Pd4Si (P4/nmm) by PET-MAD-S 1.6 (machine-learned potential) => atomic volume 15.1 A^3/atom
CrMn$_8$ (I4/mmm) by PBEsol+SOC => total magnetic moment per atom 0.56 μB/atom
IAtCl$_2$ (P-1) by MVS (remark: doubtful) => electron band mass 0.97 m_0
MnVBaP$_2$ (I-4m2) by DFT-r2SCAN (remark: doubtful: the cells may be in different spin or electronic states, so their differences needn't come from the stated change) => density of states within about 0.2 eV of the Fermi energy 0.547 states/eV per atom, spin polarization ratio near the Fermi energy -29.40 %, VRH shear modulus G 39.43 GPa, modulus of elasticity (Hill average) 98.93 GPa, C11 134.8 GPa, C12 35.36 GPa